Calculated properties

The reaction Al* + 3 F* + 3 SiH4(g) → Al vacancy + AlH3(g) + 3 SiH3F(g) at a top Al atom (originally bonded to 5 F) on AlF3 in amorphous form (surface area of 1.39 nm² per cell) was studied in r²SCAN+rVV10 (remark: this method missed its lab check on which materials etch; one site of one small amorphous model), where its total reaction energy per atom removed equals 6.26 eV.